Computed values

With HSE, we obtain for tetragonal Ga3Rh2Ru [P4/mmm, tetragonal] a theoretical bandgap of 0.00 eV.
Calculations on tetragonal GeRh2SiSr(110) [P4/nmm, tetragonal] (4.2 Å thick) with r²SCAN (remark: doubtful) yield a density of states within about 0.2 eV of the Fermi energy of 0.502 states/eV per atom.
Calculations on tetragonal Au8BaNi4 [I4/mmm, tetragonal] with r²SCAN yield a unit cell dimension a of 9.138 Å and a unit-cell edge length c of 5.270 Å.
Calculations on monoclinic MoN3Y(010) [P21/m, monoclinic] (3.6 Å thick) with HSE yield an electron affinity of 2.37 eV.